[r2SCAN+rVV10] dried amorphous SiO2, with strained, exposed Si and 1.4 free OH per nm², reaction GeH4 → GeH3* + H* (opening one of the surface's Si-O bonds), 1.45 nm² cell (remark: not checked against measurements; one patch of a glass that a learned potential made; the slab has a lower form): reaction energy (from the separated reactants to the adsorbed products) = -1.10 eV
[rev-vdW-DF2//r2SCAN+rVV10] otherwise H-covered Si(001)-2×1 with unrebonded SB steps, reaction Cl* + H* → HCl(g) (recombinative desorption) at two neighbouring atoms of a step's edge (Ge-Cl and Ge-H), 4.73 nm² cell (remark: not checked against measurements; a state with two lone dangling bonds may have a lower, spin-polarized form): reaction energy (to the adsorbed products, before desorption) = 1.86 eV
[rev-vdW-DF2] splitting of chemisorbed CH₃CH₂CH₂ into adsorbed CH₃CH₂CH and a hydrogen adatom on Si-terminated MoSi₂(112) with the tetragonal structure (remark: not checked against measurements): reaction energy (each species adsorbed separately) = 0.39 eV
[r2SCAN+rVV10//rev-vdW-DF2] BHF(a) → BH(a) + F(a) on the Mo(111) facet (remark: not checked against measurements): reaction energy (each species adsorbed separately) = -0.30 eV
[rev-vdW-DF2//r2SCAN+rVV10] OH- and NH-terminated β-Si₃N₄(0001) (6.0 OH/nm², 6.0 NH/nm²), reaction O-H* + Hf(NMe2)4 → O-Hf(NMe2)3* + HNMe2 (Hf(NMe2)4 = tetrakis(dimethylamido)hafnium) at a full inhibitor layer of bis(dimethylamino)dimethylsilane (bound by SiMe2(NMe2)2 + H* → SiC4H12N* + C2H7N; 2.0 per nm²), less one molecule per cell,, supercell area of 1.50 nm² (remark: not checked against measurements; the separated products may be too high; the slab has a lower form): reaction energy (from the separated reactants to the separated products) = -1.48 eV
[PBE0-D3(BJ) on r2SCAN+rVV10 geometries] B/P co-doped amorphous silica (3 B and 2 P per 14 Si, Si₂₈B₆P₄O₇₅ supercell), reaction Si-O + NH3 → Si-NH2 + H-O of one molecule with one Si-O bond, one bond selected for low product energy, r = 1.65 Å, CN(attacked Si) = 4 O, CN(leaving O) = 1 P + 1 Si, angle at the leaving atom 137° (remark: the same calculation in r2SCAN+rVV10 missed its lab check on reaction energies; the glass is a bond-switching model): reaction energy (from the free gas and the empty glass, negative if favourable) = -0.30 eV
[rev-vdW-DF2] the reaction SiBr2N(CH3)2* → SiBrN(CH3)2* + Br* on Si-terminated Mo3Si(110) (remark: not checked against measurements): reaction energy (each species adsorbed separately) = -0.10 eV
[rev-vdW-DF2] splitting of surface-bound CHOH into surface-bound HCO and one hydrogen adatom on the (001) face of beta-Mo₂N terminated by molybdenum and nitrogen (remark: not checked against measurements; the program warned about an electronic state): reaction energy (each species adsorbed separately) = -1.11 eV
[r2SCAN+rVV10] bare W(110), reaction Mo(CO)6 → Mo(CO)5* + CO* at a full inhibitor layer of hexafluoroacetylacetone (enol) (bound by Hhfac → C5HO2F6* + ½ H2; 2.0 per nm²), 1.48 nm² cell (remark: not checked against measurements; the inhibitors move aside, over an unknown barrier): reaction energy (from the separated reactants to the adsorbed products) = -1.39 eV
[ωB97M-V//r2SCAN+rVV10] a-TiO₂ (4.1 OH/nm²), reaction MoO2(acac)2 → MoO2(acac)* + acac* (MoO2(acac)2 = bis(acetylacetonato)dioxomolybdenum), supercell area of 1.46 nm² (remark: not checked against measurements; one patch of a glass that a learned potential made): reaction energy (from the separated reactants to the adsorbed products) = -2.11 eV
[rev-vdW-DF2] the reaction AlClI2* → AlClI* + I* on Al/Co-terminated CoAl(110) (remark: this method puts whole depositions too far uphill; an adsorbate has partly split; a bond is so stretched that an adsorbate may be little more than its pieces): reaction energy (each species adsorbed separately) = -0.47 eV
[optB88-vdW//rev-vdW-DF2] CH₃OH* → CH₃O* + H* on EtCp-precovered Ru(0001) (1.3 EtCp/nm²), A = 1.59 nm² (remark: not checked against measurements): reaction energy (each species adsorbed separately) = -0.60 eV
[r2SCAN+rVV10//rev-vdW-DF2] the reaction cyclo[C(O)CCHCH2CCHCHCH2]* → cyclo[C(O)CCHCHCCHCHCH2]* + H* on Rh(211) (remark: not checked against measurements; the slab's lower magnetic state isn't used): reaction energy (each species adsorbed separately) = -0.34 eV
[r2SCAN+rVV10] CuCl (110), ligand transfer Cl* + CF3COOH → CF3COO* + HCl, which hands CF3COO to a top Cu atom (originally bonded to 3 Cl), cell area 1.60 nm² (remark: not checked against measurements; the ligand ends on another atom; the whole slab distorted, so it may not be the real surface): reaction energy (from the separated reactants to the separated products) = 0.60 eV
[rev-vdW-DF2] Si₃H₈* + F* → SiH₃SiH₂SiH₂* + HF* on the Si-terminated C49-TiSi₂(021) surface (lattice parameters a < c < b) (remark: not checked against measurements; an adsorbate has partly split): reaction energy (each species adsorbed separately) = 0.74 eV
[optB88-vdW//rev-vdW-DF2] formation of CH₂CCHCCH₂* and H* from adsorbed CH₃CCHCCH₂ on (010)-oriented ScSi with Sc/Si surface termination (Miller indices for c < a < b) (remark: not checked against measurements): reaction energy (each species adsorbed separately) = 0.05 eV
[r2SCAN+rVV10//rev-vdW-DF2] the reaction Zn(C2H5)(dmap)* → Zn(dmap)* + C2H5* on Cu(111), dmap: 1-dimethylamino-2-propoxide (remark: this method puts whole depositions too far uphill): reaction energy (each species adsorbed separately) = -0.05 eV
[RPBE//rev-vdW-DF2] reaction Hf(N(CH3)2)N* → HfN* + N(CH3)2* on Hf/N-terminated HfN(100) (remark: this method puts whole depositions too far uphill; the program warned about an electronic state): reaction energy (each species adsorbed separately) = 0.31 eV
[RPBE//rev-vdW-DF2] detachment of CH₂CHCH₂ from surface-bound Al(CH₂CHCH₂), with both CH₂CHCH₂ and Al staying adsorbed, on Al/Ni-terminated NiAl(110) (remark: this method puts whole depositions too far uphill): reaction energy (each species adsorbed separately) = 1.18 eV
[RPBE//rev-vdW-DF2] Co–F bond cleavage in adsorbed CoF on Co(0001), leaving Co* and F* (remark: this method puts whole depositions too far uphill): reaction energy (each species adsorbed separately) = 0.58 eV
[RPBE//rev-vdW-DF2] splitting of CH₃NH* into CH₃* and NH* on the NiSi₂(111) surface with silicon as the outermost layer (remark: not checked against measurements): reaction energy (each species adsorbed separately) = 0.18 eV
[optB88-vdW//rev-vdW-DF2] the reaction Ir(acac)(CO)2* + H* → Ir(CO)2* + Hacac* on Ir(211), Hacac: acetylacetone (enol), acac: acetylacetonate (remark: this method puts whole depositions too far uphill): reaction energy (each species adsorbed separately) = -0.05 eV
[ωB97M-V//r2SCAN+rVV10] Cl-terminated Si(100)-(2×1), one Cl per dimer atom, etch step (*Si)SiCl3 → *SiCl + SiCl2(g) (SiCl2 leaving; once the site has reacted with 2 Cl2; Ge in place of one of the site's Si neighbours), cell area 1.18 nm² (remark: not checked against measurements; includes the strain of a crowded layer): reaction energy (to the separated products, at the best site found) = 0.75 eV, reaction energy (to the adsorbed products, before desorption) = 0.69 eV
[rev-vdW-DF2] reaction Ti(CH3CH(CH2)CH3)(N(CH3)2)2Cl* → Ti(N(CH3)2)2Cl* + CH3CH(CH2)CH3* on Al-terminated Al3Ti(110) (remark: this method puts whole depositions too far uphill): reaction energy (each species adsorbed separately) = -0.40 eV